compound	symmetry	case	method	defect formation energy at the valence band maximum (q = +1) [eV]	defect formation energy at the valence band maximum (q = -1) [eV]
Mg2Cd2Te3Se	C2	F on Se's site, in the growth that favours it most	r2SCAN+rVV10 with HSE06 band edges	-0.04	3.10